With r2SCAN+rVV10, we obtain for one Hf atom on free-standing graphene bearing a double vacancy with 4 rim substitutions alternating between N and O (at its adsorption site) (remark: this method missed its lab check) a distance of the atom from the monolayer mid-plane of 0.35 Å.
Calculations on Sc adatom on free-standing graphene with a divacancy having 4 edge C atoms substituted by N (at the energy maximum along the penetration reaction coordinate) with r2SCAN+rVV10 yield a distance of the atom from the monolayer mid-plane of 0.13 Å, a net Bader charge of Sc of 2.00 e, a μ_Sc (Hirshfeld) of 0.00 μB, a total spin magnetic moment of 0 μB, a minimum Sc–N distance of 1.98 Å and a minimum Sc–C distance of 2.53 Å.
With r2SCAN+rVV10, we obtain for one Ru atom on free-standing pristine monolayer h-BN, at 4% biaxial tension (where it lands) (remark: this method missed its lab check) a distance of the atom from the monolayer mid-plane of 1.73 Å.
With r2SCAN+rVV10, we obtain for Cr adatom on free-standing graphene with a 21.8° tilt grain boundary of pentagon-heptagon pairs (at its adsorption site) (remark: this method missed its lab check) a distance of the atom from the monolayer mid-plane of 1.63 Å.
With r2SCAN+rVV10, we obtain for one Pt atom on free-standing single-layer 1H-MoS2 with a lone substitutional Re on one Mo position (at its adsorption site) (remark: this method missed its lab check) a distance of the atom from the monolayer mid-plane of 2.70 Å.
With r2SCAN+rVV10, we obtain for one Pt atom on free-standing monolayer 1H-MoTe2 with two Te vacancies, one in each face and as close as they can be (at its deepest site) a distance of the atom from the monolayer mid-plane of 0.00 Å, a net Bader charge of Pt of -0.83 e, a μ_Pt (Hirshfeld) of 0.00 μB, a total spin magnetic moment of 0 μB and a minimum Pt–Mo distance of 2.40 Å.
Calculations on one cesium atom on free-standing graphene with a six-atom hole (one ring) whose 6 rim atoms each carry one hydrogen atom (at the energy maximum along the penetration reaction coordinate) with r2SCAN+rVV10 yield a distance of the atom from the monolayer mid-plane of 0.00 Å, a net Bader charge of Cs of 0.84 e, a μ_Cs (Hirshfeld) of 0.00 μB, a total spin magnetic moment of 0 μB, a minimum Cs–H distance of 2.36 Å and a minimum Cs–C distance of 3.04 Å.
With r2SCAN+rVV10, we obtain for W adatom on free-standing 1H-MoS2 monolayer with a θ = 21.8° 5-7 tilt GB featuring Mo-Mo bonds (at the energy maximum along the penetration reaction coordinate) a distance of the atom from the monolayer mid-plane of 0.91 Å, a net Bader charge of W of 0.86 e, a minimum W–S distance of 2.41 Å, a minimum W–Mo distance of 2.46 Å and an E_def of the sheet of 1.74 eV.
With r2SCAN+rVV10, we obtain for Li (single atom) / free-standing pristine 1L 1T-HfS2 (at its adsorption site) (remark: this method missed its lab check) a distance of the atom from the monolayer mid-plane of 2.69 Å.
With r2SCAN+rVV10, we obtain for single Ag atom on unsupported 1H-phase WS2 monolayer with one W atom removed (at its adsorption site) (remark: this method missed its lab check) a distance of the atom from the monolayer mid-plane of 0.29 Å.
With r2SCAN+rVV10, we obtain for one Al atom on free-standing graphene bearing a double vacancy with 4 rim substitutions alternating between N and O (at its adsorption site) (remark: this method missed its lab check) a distance of the atom from the monolayer mid-plane of 0.65 Å.
Calculations on one Li atom on a freestanding ML h-BN membrane with a tetra-vacancy (N site and its three nearest-neighbour sites empty) (at its adsorption site) with r2SCAN+rVV10 (remark: this method missed its lab check) yield a distance of the atom from the monolayer mid-plane of 0.31 Å.